Computed values

compound & case & method & remark & relative energy E_rel (bulk P42/mnm rutile = 0) [meV per cation] \\
\hline
isolated slab of 10 cation layers cleaved from bulk rutile TiO2 (P42/mnm) along the (001) plane & pristine surface & r2SCAN+rVV10 & not checked against measurements; these methods wrongly put other TiO2 phases below rutile & 437.9 \\